Computed values

When an O atom (bonded to 2 In and 1 Zn; 2.99 Å from the defect) at interstitial H (charge +1; as a hydroxyl; nearest metals Ga at 2.3 Å, Zn at 2.5 Å, In at 2.6 Å, Ga at 3.0 Å and In at 3.2 Å) in amorphous In-Ga-Zn oxide (In:Ga:Zn = 2:3:1) is calculated with LAK on r2SCAN geometries (remark: such values missed their lab check; a learned potential made the glass), the ¹⁷O quadrupole coupling C_Q (eQV_zz/h) is 4.20 MHz.
We ran HSE06 hybrid DFT on an N vacancy with added H near the interface of Al2O3 on GaN(0001) (4.1 Å into the GaN from interface 1, the Ga face, (0001), of GaN against Al2O3) (remark: one site in one model; the passivant doesn't stay bonded at the defect; not checked against measurements) and found that its Eb(H) at constant q = +2 (vs. free H atom, Eb > 0 means bound) is 3.31 eV, its energy released on binding a free H atom when EF lies at the top of the GaN valence band is 2.79 eV and its energy gain on capture of a neutral H atom from vacuum (Fermi level at the centre of the GaN gap, positive if exothermic) is 2.15 eV.
When a Ga dangling bond (backed by two As and one O) with added S near the interface of Al2O3 on cation-terminated In0.5Ga0.5As(001) (0.4 Å into the In0.5Ga0.5As from interface 1, the upper cation-terminated (001) face of In0.5Ga0.5As against Al2O3) is calculated with HSE06 hybrid DFT (remark: one site in one model; a lower structure may be missing; the passivant also bonds to other atoms; this method missed its lab check), the ε(+1/-1) − E_VBM, In0.5Ga0.5As is 0.37 eV.
We ran r2SCAN on r2SCAN+rVV10 geometries on the reaction Al-O + NH3 → Al-NH2 + H-O of one molecule with one Al-O bond in Al2SiO5 glass (attack at Al 4-fold coordinated by O, leaving O 2-fold coordinated by Al with a 169° bond angle, one 1.72 Å bond chosen for low TS and product energies) (remark: not checked against measurements; a learned potential made the glass; other bonds change too; the search is unsure in glasses with a metal) and found that its energy of the pre-reaction complex relative to the gas-phase molecule and the bare glass is -1.53 eV.
We ran ωB97M-V/C-PCM//B3LYP-D4 on the aqueous cleavage of the Si-Si bond of SiH2(OH)-SiH3 (a cluster model of silicon) by NH2O⁻ (3 further explicit waters, etchant at 1 mol/L, associative path) (remark: this method missed its lab check; the change with temperature is unreliable) and found that its lg(k/s⁻¹) per bond from Eyring theory at 80 °C and c(etchant) = 1 mol/L is 8.2.
We ran harmonic transition-state theory on RPBE//rev-vdW-DF2 on the reaction AlCl3* → AlCl2* + Cl* on Al/Co-terminated CoAl(110) precovered with 17.6 Co per nm² (0.91 nm² cell) (remark: may include the slab's own magnetism; no saddle was found on the path; may be too fast, as any rise to the separated fragments isn't counted; further bonds break past the saddle) and found that its log10 of the reactive sticking probability at 300 °C is 0.0.
When P on Si's site next to Sc on Si's site in 4H-SiC (P63mc) (4H polytype, charge 0, on the Si site with 4 C at 1.88 to 1.89 Å, atom: C with 1 P at 1.75 Å, 2 Si at 1.86 to 1.87 Å and 1 Sc at 2.14 Å, 1.7 Å from the defect) is calculated with r2SCAN meta-GGA, the C Bader charge q (ground state) is -2.48 e and the C Bader charge variation ΔQ with respect to the perfect lattice is 0.25 e.
When an O vacancy with added H near the interface of Si4O5N2 on Si(001) (0.6 Å into the amorphous Si4O5N2 from interface 1) is calculated with HISS (remark: one site in one model; shallow levels aren't counted), the thermodynamically stable charge state with the Fermi level at the Si valence band maximum is 1 e and the stable charge q with the Fermi energy at the bottom of the Si conduction band is -1 e.
We ran r2SCAN-D4/SMD//B3LYP-D4 on the aqueous cleavage of the Ge-O bond of Ge(SiH3)3-OH (a cluster model of SiGe) by water (3 further explicit waters, in pure water, direct path with no adduct) (remark: this method missed its lab check) and found that its relative Gibbs energy of the pre-reactive complex (25 °C, separated reactants as zero) is 10.5 kJ mol⁻¹, its transition-state free energy relative to infinitely separated reactants at 25 °C (new Ge–O bond forms as old Ge–O bond breaks, with 4 H transfers) is 98.3 kJ mol⁻¹ and its Gibbs free energy change from the separated reactants to the product complex at 25 °C is 8.2 kJ mol⁻¹.
When Lu incorporated on the Hf sublattice in polar orthorhombic HfO2 (Pca21) (charge +1, spin 1, about C1 symmetry, nucleus: Lu with 7 O at 2.13 to 2.39 Å, part of the defect, 2.35 Å from the atom with the most spin) is calculated with r2SCAN on HSE06 geometries (remark: a lower, rearranged state exists; the electron may be partly the host's own; the isotropic part lacks core polarization), the isotropic hyperfine constant a_iso of lutetium-175 is -3.91 MHz and the anisotropic ¹⁷⁵Lu hyperfine constant b (A∥ = a + 2b) is 5.13 MHz.
When a Ga atom (bonded to 5 O; 2.92 Å from the defect) at interstitial H (charge +1; as a hydroxyl; nearest metals Ga at 2.3 Å, Ga at 2.6 Å, Ga at 2.7 Å, Ga at 2.7 Å and Ga at 2.9 Å) in Ga2O3 in the amorphous phase is calculated with HSE06 on r2SCAN geometries (remark: such values missed their lab check; a learned potential made the glass), the ⁷¹Ga quadrupolar coupling constant C_Q is 11.7 MHz.
We ran r2SCAN meta-GGA on an O atom (bonded to 3 Ga; 3.36 Å from the defect) at an O vacancy (charge 0; the missing O was bonded to 3 Ga; nearest metals Ga at 1.5 Å, Ga at 1.6 Å, Ga at 2.3 Å, In at 3.5 Å and Ga at 3.7 Å) in a-InGaO (In:Ga = 1:5) (remark: not checked against measurements; a learned potential made the glass; with the core hole its sign may differ) and found that its initial-state O 1s binding energy relative to the average for oxygen in the defect-free film is 0.94 eV and its ΔEB(O 1s, initial state) with respect to the same site in the defect-free cell is 0.00 eV.